{"formula": "the reaction SiN(C(CH3)(NCH(CH3)2))(CH(CH3)2)* → iPr-amd* + Si* on Co(0001)", "case": "iPr-amd: N,N'-diisopropylacetamidinate", "xc": "RPBE//rev-vdW-DF2", "remark": "the barrier may be far too high, as the path may not begin at the reactant's lowest pose", "activation energy (E_a) relative to the adsorbed reactant state [eV]": 1.27}
{"formula": "N_O defect in a-In-Ga-Zn-O with a cation ratio of In:Ga:Zn = 1:1:2", "case": "O position with first-shell Ga at 1.86, 1.88 Å and Zn at 1.99 Å in the undefected host, E_F at the CB minimum, (1/2)N2 and (1/2)O2 as energy references", "xc": "HSE06 (relaxed in HSE06)", "remark": "a learned potential made the glass; not checked against measurements, and a related check on crystals missed; one site in one model", "charged-state formation energy (q = 0) [eV]": 4.48, "charged-state formation energy (q = -1) [eV]": 3.67}
{"formula": "bond-breaking step that turns adsorbed SiHF3 into adsorbed SiF3 plus hydrogen adatom on Co/Si-terminated CoSi(100)", "xc": "rev-vdW-DF2", "Si-H bond length in the transition state (breaking bond) [Å]": 2.23, "abs(ν_imag) at the TS, rigid slab [cm⁻¹]": 321, "Q_ads^TS (Bader, net) [e]": -0.25, "ZPE correction to the forward barrier [eV]": -0.06}
{"formula": "transition state of the gas-phase oxidative addition MoCp2 + CH4 → MoH(CH3)Cp2", "case": "triplet PES", "xc": "ωB97X-D3(BJ)", "unsigned imaginary frequency ν_i [cm⁻¹]": 887, "Hirshfeld charge of the first reactant fragment [e]": 0.08, "summed atomic spin populations Σρ_spin of the reactant 1 fragment": 1.90}
{"formula": "amorphous In2O3", "case": "O atom (neighbours In at 2.02 Å (which has 4 O), In at 2.06 Å (6 O), In at 2.10 Å (5 O); 2.45 Å from the defect) at an O vacancy holding one H (charge +1; as H on metal; the missing O was bonded to 4 In; nearest metals In at 2.0 Å, In at 2.5 Å, In at 2.6 Å, In at 3.0 Å and In at 3.7 Å)", "xc": "r2SCAN meta-GGA", "remark": "such values missed their lab check; a learned potential made the glass", "¹⁷O QCC (C_Q) [MHz]": 4.84, "asymmetry η_Q of the quadrupole coupling tensor": 0.34}
{"formula": "orthorhombic Hf0.5Zr0.5O2(100)/amorphous SiO2 stack", "case": "O atom (bonded to 1 Si at 1.61 Å and 1 Hf at 2.10 Å with an angle of 128°; 4.9 Å from the defect's centre; 0.7 Å into the amorphous SiO2 from the interface) at an O vacancy (charge 0; 0.4 Å into the orthorhombic Hf0.5Zr0.5O2 from the interface) in a stack", "xc": "PBEsol ΔSCF on HSE06 geometries", "remark": "atoms' shifts narrowly missed their lab check; one small model of the interface; the alloy is an ordered stand-in; includes this model's interface dipole", "core-level O 1s binding-energy shift (relative to the mean line inside the orthorhombic Hf0.5Zr0.5O2 without the defect) [eV]": -0.24, "initial-state part of the O 1s shift (relative to the mean line inside the orthorhombic Hf0.5Zr0.5O2 without the defect) [eV]": -0.90, "total minus initial-state O 1s binding-energy shift, both referenced to the average inside orthorhombic Hf0.5Zr0.5O2 without the defect [eV]": 0.66}
{"formula": "non-crystalline In-Ga oxide of metal composition In:Ga = 3:1", "case": "O atom (bonded to 4 In; to 3 In without the defect; 2.70 Å from the defect) at an O vacancy holding one H (charge +1; as H on metal; the missing O was bonded to 3 In; nearest metals In at 2.0 Å, In at 2.1 Å, In at 2.2 Å, In at 3.7 Å and In at 3.7 Å)", "xc": "r2SCAN meta-GGA", "remark": "not checked against measurements; a learned potential made the glass; without the cell's charged background, about 0.2 eV higher per unit of positive charge; with the core hole its sign may differ", "initial-state contribution to the O 1s binding energy shift from the average over O atoms in the defect-free film [eV]": 0.32, "defect-induced initial-state shift in the O 1s binding energy of the same atom [eV]": 0.36}
{"formula": "Br⁻ production by DEA to gas-phase VBr2 with VBr as the neutral fragment", "xc": "CCSD(T)//ωB97X-D3(BJ)", "remark": "not checked against measurements", "E_th (thermochemical, 0 K) [eV]": 1.01}